Calculated properties

[TASK on r2SCAN geometries] Ti_Ge-doped rutile-type GeO2 (P42/mnm) at 2.08% Ge-site occupancy (7.5×10^20 cm^-3), without spin-orbit coupling, periodic arrangement of neutral dopant atoms, undoped bulk r2SCAN cell dimensions (remark: not checked against measurements): free carriers per dopant in the host bands = 0.00
[r2SCAN] InSb (space group F-43m) doped with 4.5×10²⁰ cm⁻³ Bi occupying 3.12% of the Sb sublattice, ordered doping with neutral centers, lattice parameters constrained to undoped r2SCAN+rVV10 values, excluding spin-orbit coupling (remark: not checked against measurements): free carriers per dopant in the host bands = 0.00
[LAK on r2SCAN+rVV10 geometries] HfS2 (P-3m1) with Ta on 4.17% of the Hf sites (6.2×10²⁰ cm⁻³), bulk layered crystal, periodic array of neutral dopants, at the undoped r2SCAN+rVV10 lattice, site symmetry -3m, no spin-orbit coupling (remark: not checked against measurements; another form is close in energy, and other methods may prefer it; one dopant per cell can't show mixed charge states): free carriers per dopant in the host bands = 0.00
[LAK on r2SCAN+rVV10 geometries] S-doped 2H-MoTe2 (P63/mmc) with 2.08% of Te sites substituted (5.4×10²⁰ cm⁻³), layered bulk, periodic dopants (q = 0), undoped r2SCAN+rVV10 cell, w/o SOC (remark: not checked against measurements): free carriers per dopant in the host bands = 0.00
[r2SCAN] InSb (F-43m) with Bi on 1.56% of the Sb sites (2.3×10²⁰ cm⁻³), periodic array of neutral dopants, at the undoped r2SCAN+rVV10 lattice, no spin-orbit coupling (remark: not checked against measurements): free carriers per dopant in the host bands = 0.00
[LAK on r2SCAN geometries] GaAs (space group F-43m) doped with 3.4×10²⁰ cm⁻³ Y occupying 1.56% of the Ga sublattice, without spin-orbit coupling, periodic arrangement of neutral dopant atoms, undoped bulk r2SCAN cell dimensions (remark: not checked against measurements): free carriers per dopant in the host bands = 0.00
[r2SCAN] cubic SrTiO3 (Pm-3m) with Ge/(Ge+Ti) = 6.25% (1.0×10²¹ cm⁻³), without spin-orbit coupling, periodic arrangement of neutral dopant atoms, undoped bulk r2SCAN cell dimensions (remark: not checked against measurements): free carriers per dopant in the host bands = 0.00
[LAK on r2SCAN geometries] Zn2SnO4 (P4122) with Ce on 12.5% of the Sn sites (1.5×10²¹ cm⁻³), periodic array of neutral dopants, at the undoped r2SCAN lattice, no spin-orbit coupling (remark: not checked against measurements): free carriers per dopant in the host bands = 0.00
[TASK on r2SCAN geometries] cerium-doped rutile GeO2 (P42/mnm), 6.25% Ge-site substitution, 2.2×10²¹ cm⁻³, q = 0 dopants in a periodic supercell, undoped-host r2SCAN lattice parameters, site symmetry D2h, scalar-relativistic (remark: not checked against measurements; another form is close in energy, and other methods may prefer it): free carriers per dopant in the host bands = 0.00
[HSE06 on r2SCAN geometries] V-doped β-Ga2O3 (C2/m, 4.17% of Ga sites substituted, 1.6×10²¹ cm⁻³), periodically repeated neutral dopants, site with 6 O neighbors and point symmetry m, r2SCAN lattice constants of the pristine host, no SOC (remark: not checked against measurements; one dopant per cell can't show mixed charge states): free carriers per dopant in the host bands = 0.00
[HSE06 on r2SCAN geometries] InP (space group F-43m) doped with 6.1×10²⁰ cm⁻³ Cl occupying 3.12% of the P sublattice, periodic array of neutral dopants, at the undoped r2SCAN+rVV10 lattice, site symmetry m, no spin-orbit coupling (remark: not checked against measurements; the host is distorted throughout the cell; one dopant per cell can't show mixed charge states): free carriers per dopant in the host bands = 0.00
[HSE06 on r2SCAN geometries] Si:Ti (Fd-3m, 3.12 at.% substitutional, N_Ti = 1.5×10²¹ cm⁻³), without spin-orbit coupling, periodic arrangement of neutral dopant atoms, undoped bulk r2SCAN cell dimensions (remark: not checked against measurements): free carriers per dopant in the host bands = 0.00, calculated band gap Eg of the undoped host = 1.142 eV
[r2SCAN] GaAlAs2 (P-4m2) with C on 12.5% of the Al sites (1.4×10²¹ cm⁻³), ordered alloy, periodic array of neutral dopants, at the undoped r2SCAN lattice, no spin-orbit coupling (remark: not checked against measurements; one dopant per cell can't show mixed charge states): free carriers per dopant in the host bands = 0.00
[TASK on r2SCAN geometries] titanium-doped 4H-SiC (P6_3mc) containing 1.3×10²¹ cm⁻³ of substitutional Ti_Si (2.78% of that sublattice), uncharged dopants in a regular array, each on a quasi-cubic site next to 4 carbon atoms, r2SCAN lattice as before doping, 3m symmetry at the dopant, SOC ignored (remark: not checked against measurements; another form is close in energy, and other methods may prefer it): free carriers per dopant in the host bands = 0.00
[TASK on r2SCAN geometries] GaN (P63mc) with Sc on 1.39% of the Ga sites (6.1×10²⁰ cm⁻³), periodic array of neutral dopants, at the undoped r2SCAN lattice, no spin-orbit coupling (remark: not checked against measurements): free carriers per dopant in the host bands = 0.00
[HSE06 on r2SCAN geometries] heavily lead-doped ZnO (P63mc, 6.25% of the zinc replaced, 2.6×10²¹ dopant atoms/cm³), without spin-orbit coupling, periodic arrangement of neutral dopant atoms, undoped bulk r2SCAN cell dimensions (remark: not checked against measurements; one dopant per cell can't show mixed charge states): free carriers per dopant in the host bands = 0.00
[HSE06 on r2SCAN geometries] heavily yttrium-doped GaN (P63mc, 6.25% of the gallium replaced, 2.7×10²¹ dopant atoms/cm³), without spin-orbit coupling, periodic arrangement of neutral dopant atoms, undoped bulk r2SCAN cell dimensions (remark: not checked against measurements): free carriers per dopant in the host bands = 0.00, calculated band gap Eg of the undoped host = 3.199 eV, calculated occupied–unoccupied gap of the doped cell on the sampled k-grid = 3.339 eV
[r2SCAN on r2SCAN+rVV10 geometries] HfS2 (P-3m1) with Nb on 4.17% of the Hf sites (6.2×10²⁰ cm⁻³), bulk layered crystal, periodic array of neutral dopants, at the undoped r2SCAN+rVV10 lattice, site symmetry 2/m, no spin-orbit coupling (remark: not checked against measurements; another form is close in energy, and other methods may prefer it; one dopant per cell can't show mixed charge states): free carriers per dopant in the host bands = 0.00
[r2SCAN on r2SCAN+rVV10 geometries] F-doped 2H-WSe2 (P63/mmc) with 1% of Se sites substituted (3.2×10²⁰ cm⁻³), bulk layered host, neutral dopants in periodic supercell geometry, lattice held at undoped r2SCAN+rVV10 values, site sym. m, w/o SOC (remark: not checked against measurements; another form is close in energy, and other methods may prefer it; one dopant per cell can't show mixed charge states): free carriers per dopant in the host bands = 0.00